Simulation summary

Q: What does r2SCAN give for half-Heusler LiMgBi?
A: The density is 5.16 g/cm3, the signed distance to the hull of all other phases (positive above) is 180 meV atom⁻¹ and the cohesive energy is 2.22 eV atom⁻¹.

Task: estimate the r2SCAN result for Ac2MgZrO6 [R-3].
Answer: density 8.03 g/cm3 and cohesive energy 6.74 eV atom⁻¹

Q: What does r2SCAN+rVV10 give for HCl [P213]?
A: The density is 1.64 g/cm3, the signed distance to the hull of all other phases (positive above) is 13 meV atom⁻¹ and the cohesive energy is 2.44 eV atom⁻¹.
Measurements on HCl (solid) find a density of 1.503 g/cm³ (78 K).

Task: estimate the r2SCAN+rVV10 result for Li2Ca3Hf8N12 [R-3m].
Answer: density 9.75 g/cm3, signed distance to the hull of all other phases (positive above) 6 meV atom⁻¹, cohesive energy 6.67 eV atom⁻¹ and D(E_F) 0.16 per eV per atom

Task: estimate the r2SCAN result for L12 VRh3.
Answer: density 11.11 g/cm3, signed distance to the hull of all other phases (positive above) 9 meV atom⁻¹, cohesive energy 5.66 eV atom⁻¹ and D(E_F) 0.52 per eV per atom

Q: What does r2SCAN give for Ra5Ba [Cmmm]?
A: The density is 4.93 g/cm3, the signed distance to the hull of all other phases (positive above) is 3 meV atom⁻¹, the cohesive energy is 1.56 eV atom⁻¹ and the D(E_F) is 1.08 per eV per atom.

Task: estimate the r2SCAN+rVV10 result for Cs2HfSe3 [Cmcm].
Answer: density 5.18 g/cm3, signed distance to the hull of all other phases (positive above) -70 meV atom⁻¹ and cohesive energy 4.35 eV atom⁻¹

Task: estimate the PBEsol result for Ba2ZrSi2O8 [P4bm].
Answer: density 4.66 g/cm3

Task: estimate the r2SCAN result for chalcopyrite LiInS2 [I-42d].
Answer: density 3.37 g/cm3 and signed distance to the hull of all other phases (positive above) -63 meV atom⁻¹
Experimentally, LiInS2 (Pna21) has a density of 3.44 g/cm³ (single crystal, annealed, rose-coloured).

Q: What does PBEsol give for PbCdS2 [R-3m]?
A: The density is 7.07 g/cm3.

Task: estimate the r2SCAN result for CuTaS2 [P63/mmc].
Answer: density 7.23 g/cm3, cohesive energy 5.30 eV atom⁻¹ and D(E_F) 0.034 per eV per atom

Q: What does r2SCAN give for YPd2Au [P4/mmm]?
A: The density is 11.63 g/cm3, the cohesive energy is 4.80 eV atom⁻¹ and the D(E_F) is 0.178 per eV per atom.